Computed values

Q: What does N12 give for the (100) face of Y2RhAl4Ge2 [I4/mmm] (d_slab = 6.2 Å)?
A: The work function Φ is 3.77 eV.

Q: What does r2SCAN+SOC give for the (101) face of Nb8Ru [I4/mmm] (d_slab = 12.3 Å)?
A: The work function Φ is 3.62 eV.

Task: estimate the r2SCAN result for the (10-10) face of Pd3Au3Ga2 [P-62m] (d_slab = 6.1 Å) (remark: doubtful).
Answer: work function Φ 4.88 eV

Q: What does PBEsol give for the (100) face of Mo4Cr3 [I4/mmm] (d_slab = 7.5 Å)?
A: The work function Φ is 4.17 eV.

Task: estimate the r2SCAN result for a 2D slab of FeTa2S6 [C2/m] (1 layer thick) (remark: doubtful).
Answer: work function Φ 5.50 eV

Q: What does GAM give for a film, in (101) orientation, of Sr3Co2O4Cl2 (thickness of about 8 Å, with substitution of the outermost Co by Fe)?
A: The work function Φ is 3.83 eV.

Task: estimate the PBEsol result for a film, in (11-20) orientation, of hafnium nitride (HfN) (thickness of about 8 Å, with substitution of the outermost Hf by Zr).
Answer: work function Φ 3.33 eV

Q: What does vdW-DF3-opt1 give for the (10-11) face of W6Ni7 [R-3m] (d_slab = 8.0 Å)?
A: The work function Φ is 4.79 eV.

Q: What does r2SCAN give for a film, in (11-20) orientation, of PtAu3 (film thickness ~7 Å, {110}-oriented with respect to the parent cubic axes)?
A: The work function Φ is 5.01 eV.

Q: What does HSE06 give for the (110) surface of Ni4CuAl3 [P4/mmm] (4.1 Å film)?
A: The work function Φ is 4.57 eV.

Q: What does LDA give for the (110) face of Co2ZnSi [P4/mmm] (d_slab = 3.8 Å)?
A: The work function Φ is 4.99 eV.

Task: estimate the TASK result for a film, in (110) orientation, of Ta3MnRu2 (thickness of about 9 Å, with substitution of the outermost Mn by Fe).
Answer: work function Φ 4.32 eV

Q: What does HSE06 give for a (101) film of Sc5Pd4Al (about 10 Å thick ({510} on the underlying cubic axes))?
A: The work function Φ is 3.71 eV.

Q: What does optPBE-vdW give for a film, in (10-10) orientation, of Zr3Ir2PdAl3 (thickness ≈ 12 Å, indices referred to the ordered cell)?
A: The work function Φ is 4.15 eV.

Task: estimate the r2SCAN result for the (110) face of Ta5Cu [C2/m] (d_slab = 6.4 Å).
Answer: work function Φ 4.06 eV

Task: estimate the WC result for the (110) surface of Ca2Sn2AsP [P4mm] (8.9 Å film) (remark: doubtful: the k-mesh, or the interpolation on it, may be too coarse).
Answer: work function Φ 3.55 eV

Task: estimate the r2SCAN result for the (11-20) face of Ni3GeSi [P-6m2] (d_slab = 7.6 Å).
Answer: work function Φ 4.93 eV

Q: What does PBEsol give for the (10-10) face of TiNbFe4 [P-3m1] (d_slab = 8.1 Å)?
A: The work function Φ is 4.20 eV.

Task: estimate the r2SCAN result for the (10-10) face of PdAuSb2 [P-3m1] (d_slab = 3.7 Å).
Answer: work function Φ 4.96 eV

Q: What does HSE06 give for the (010) face of IrCuB [Fdd2] (d_slab = 9.9 Å)?
A: The work function Φ is 5.32 eV.

Q: What does PBEsol give for the (001) face of orthorhombic nickel monosilicide [Pnma] (d_slab = 11.0 Å)?
A: The work function Φ is 4.47 eV.
Measurements on NiSi (Pnma) find a work function of 4.82 eV.

Task: estimate the TASK result for the (0001) face of Nb4W3 [R-3m] (d_slab = 19.4 Å).
Answer: work function Φ 3.67 eV

Task: estimate the vdW-DF3-opt2 result for the (001) surface of Pd2Te [I4/mmm] (16.5 Å film).
Answer: work function Φ 4.66 eV

Task: estimate the HSE06 result for the (110) face of HfTi4C2N3 [I4mm] (d_slab = 4.3 Å).
Answer: work function Φ 2.64 eV